First-principles data

K₂BeO₂ (P2₁/c, monoclinic), (100) face by r2SCAN+rVV10 => surface energy 0.52 J/m²
Ru2Si (Pnma), (010) surface by r2SCAN meta-GGA => surface energy 2.39 J/m²
ReSiB2P3 (P63mc), (20-21) surface by r2SCAN meta-GGA (remark: may be polar) => surface energy 2.25 J/m²
Cs2PdI2Cl4 (I4/mmm), (100) surface by r2SCAN+rVV10 => surface energy 0.24 J/m²